PBEsol run on Ti5WGe2Si2 (Cmmm), (100) surface, 3.5 Å film finished: density of states within about 0.2 eV of the Fermi level = 1.368 states/eV per atom
HISS run on NaInSi2O6 (C2/c), (001) surface, 7.7 Å film finished: electron affinity = 3.58 eV
HSE06 run on indium orthoniobate (P2/c), Pd substituting for In, substitution level 1/4 finished: lattice constant a = 4.812 Å, lattice constant b = 5.787 Å, lattice constant c = 5.112 Å, mean distance from the doped site to its 6 nearest neighbours = 2.104 Å, change in volume per atom = -1.269 %
SCAN+rVV10 run on Mo2VS3Se3 (Cm) finished: density of states within about 0.2 eV of the Fermi level = 0.365 states/eV per atom